1. zinc oxide, $\mathrm{Mg_{Zn}}$-$\mathrm{Sn_{Zn}}$ pair, charge +1, spin 1/2, about Cs symmetry, nucleus: O with 1 Mg at 1.96 Å and 3 Zn at 1.97 to 2.02 Å, 3.18 Å from the atom with the most spin: r2SCAN on HSE06 geometries (remark: probably depends on the cell's size; in a test radical the isotropic part was over 25% off the all-electron value) a$_{iso}$(¹⁷O) -21.7 MHz, anisotropic part b of the ¹⁷O hyperfine interaction (A∥ = a$_{iso}$ + 2b) -1.10 MHz
2. solid Re(C9H18N)O3 (C9H18N has SMILES CC1(C)CCCC(C)(C)[N-]1), Pnma molecular crystal, 4 f.u. per primitive cell: rev-vdW-DF2 (remark: this method missed its lab check on differences between like compounds; probably too high, as the crystal has no thermal expansion or disorder) solid-to-vapor entropy change at 1 bar and 298 K 212 J/(mol K)